Calculations on Ti10CoSnSb4 [I422] with r2SCAN meta-GGA yield an ω_p of 2.04 eV, a square root of the mean-square Fermi velocity of 1.97 ×10⁵ m/s, a ρλ of 25.0 ×10⁻¹⁶ Ω m², a min. plasma freq. of 1.58 eV, an ω_p,max of 2.75 eV and a product of resistivity and electron mean free path along the most favourable axis of 14.8 ×10⁻¹⁶ Ω m².
With r2SCAN+rVV10, we obtain for BaCuSn2Se4 [Cmcm] an avg. Bader charge (Ba) of 1.44 e, an avg. Bader charge (Cu) of 0.37 e, an avg. Bader charge (Sn) of 1.04 e and an avg. Bader charge (Se) of -0.97 e.
Calculations on La2Pd5 [Cccm] with r2SCAN meta-GGA yield an ω_p of 2.63 eV, a square root of the mean-square Fermi velocity of 4.09 ×10⁵ m/s, a ρλ of 31.7 ×10⁻¹⁶ Ω m², a min. plasma freq. of 1.96 eV, an ω_p,max of 3.20 eV and a product of resistivity and electron mean free path along the most favourable axis of 21.0 ×10⁻¹⁶ Ω m².
Calculations on TiCoIrIn [F-43m] with r2SCAN meta-GGA yield a mean Bader atomic volume of titanium of 9.6 Å^3, a mean Bader atomic volume of cobalt of 13.6 Å^3, a mean Bader atomic volume of iridium of 22.3 Å^3 and a mean Bader atomic volume of indium of 14.9 Å^3.
Calculations on Sc12RhIn3 [P4/mmm] with r2SCAN meta-GGA yield a total magnetic moment per atom of 0.4 μB per atom.
Calculations on Cs2AgCrBr6 [Fm-3m] with r2SCAN+U+rVV10 yield a maximum integrated spin magnetization within an atomic sphere of 2.99 Bohr magnetons.
With r2SCAN meta-GGA, we obtain for NiPd9Pt2 [P4/mmm] a calculated bandgap of 0.0 eV.
With r2SCAN meta-GGA, we obtain for Ti2RhPd [P4/mmm] a shear modulus of 63.5 GPa, a modulus of elasticity in tension of 171 GPa, a lateral contraction ratio ν of 0.35, a mass density of 8.40 g/cc, a bulk modulus under hydrostatic loading of 184 GPa and a universal anisotropy factor A_U of 0.54.
Calculations on YMo2Ge2C [P4/mmm] with r2SCAN meta-GGA yield a free-carrier plasma energy without interband screening of 3.87 eV, a minimum unscreened plasma energy over polarizations of 3.76 eV, a position of the lowest plasmon resonance of 18.45 eV, a solar absorptance of an opaque sample of 46 %, a daylight transmittance of a 10 nm film of 24 % and a spectral width of the indefinite-permittivity range of 0.00 eV.
Calculations on BaNi(SeO4)2 [R-3] with HSE06 hybrid DFT yield a largest absolute integrated magnetization in any Ni atomic sphere of 1.75 Bohr magnetons.
With HSE06 hybrid DFT, we obtain for CaGaF5 [P212121] a calculated minimum direct band gap of 8.45 eV and a calculated E_gap with SO coupling of 8.44 eV.
With r2SCAN+rVV10, we obtain for Rb2NaGaBi2 [Ibam] a Na quadrupolar coupling constant C_Q (absolute value) of 2.00 MHz, a highest-frequency Na NQR line of 1.01 MHz, an EFG tensor eigenvalue V_zz for Ga of 0.75 ×10²¹ V/m², an EFG asymmetry parameter η at the Ga site of 0.42, a Ga quadrupolar coupling constant C_Q (absolute value) of 3.11 MHz and a highest-frequency Ga NQR line of 1.60 MHz.
Calculations on ZrTa2Nb3 [P4/mmm] with r2SCAN meta-GGA yield a ΔH_f of 0.1 eV/atom.
Calculations on Ca2PtB10 [Pbam] with r2SCAN meta-GGA yield a ΔH_f of -0.5 eV/atom.
Calculations on MgCrBO4 [Pnma] with r2SCAN+U yield a Curie-Weiss temperature θ_CW of -96 K.
With r2SCAN meta-GGA, we obtain for Ca5MgIn6 [Immm] an elastic stiffness C44 of 36.6 GPa, an elastic stiffness C55 of 6.2 GPa and an elastic stiffness C66 of 32.2 GPa.
Calculations on BaSr12Ag6 [Im-3] with r2SCAN meta-GGA yield a magnetisation μ_0M of 0.001 T and a DOS spin polarization at E_F of 4 %.
With r2SCAN meta-GGA, we obtain for Pd7Cu2Ag3 [Fmmm] a ρλ figure of merit along the worst transport axis of 16.3 ×10⁻¹⁶ Ω m².
Calculations on Cs6BrCl5 [C2/m] with r2SCAN+rVV10 yield an electron density-of-states effective mass of 0.41 m0, an effective density of states in the conduction band at 300 K of 6.5e+18 per cm³, a spacing of the two lowest CBs of 1.07 eV, a hole effective mass of 5.7 m0, a m_h* (DOS) of 16 m0 and an effective density of states at the valence band edge at 300 K of 1.5e+21 per cm³.
Calculations on Ta3Ru [P4/mmm] with r2SCAN meta-GGA yield an elastic stiffness C11 of 373 GPa, an elastic stiffness C12 of 200 GPa, an elastic stiffness C13 of 170 GPa, an elastic stiffness C33 of 350 GPa, an elastic stiffness C44 of 114 GPa and an elastic stiffness C66 of 105 GPa.
Calculations on PbMnPtO6 [P-31c] with r2SCAN meta-GGA yield an energy separation to the next valence band of the same spin of 0.00 eV.
With r2SCAN meta-GGA, we obtain for SrMg4In15 [P4/mmm] a small-sphere absorption in water over the 400–700 nm range of 5.1 μm²/μm³ and a small-sphere absorption in water over the 700–1350 nm range of 1.0 μm²/μm³.
Calculations on NaPbCu2Cl6 [P1] with r2SCAN+U+rVV10 yield an EFG tensor eigenvalue V_zz for Na of 0.40 ×10²¹ V/m², an EFG asymmetry parameter η at the Na site of 0.99, a Na quadrupolar coupling constant C_Q (absolute value) of 1.00 MHz, a highest-frequency Na NQR line of 0.577 MHz, an EFG tensor eigenvalue V_zz for Pb of 5.74 ×10²¹ V/m² and an EFG asymmetry parameter η at the Pb site of 0.67.
Calculations on AgWO4 [P2/c] with r2SCAN meta-GGA (remark: elastically unstable) yield an elastic stiffness C46 of 18.1 GPa.